Cu$_{3}$Ag$_{2}$Al$_{2}$ (space group C2/m) | r2SCAN | average volume per atom: 13.9 A^3/atom
GdMg$_{3}$ (space group Fm$\bar{3}$m) | r2SCAN | Gd 5d partial density of states at the Fermi level per eV per Gd atom: 0.83 | Gd 4f partial density of states at the Fermi level per eV per Gd atom: 0.034